First-principles data

Calculations on the (100) surface of Sc5Hf5C2N8 in Cmmm with the study of adsorption in HSE06 (starting from r2SCAN's structures) yield a hydrogen adsorption energy calculated with the HSE06 hybrid functional of -0.07 eV.